At the ωB97X-D3(BJ) level, gaseous PdF(hfac) (name: fluoro(hexafluoroacetylacetonato)palladium) shows a distance between the central Pd atom and a coordinating F atom of 1.869 Å, a shortest Pd–O bond length (central atom to ligand) of 1.977 Å, a longest center-to-ligand Pd–O distance of 1.984 Å, a smallest F–Pd–O valence angle of 93 degrees, a maximum bond angle θ(F-Pd-O) of 173 degrees and an O–Pd–O interatomic angle of 94 degrees.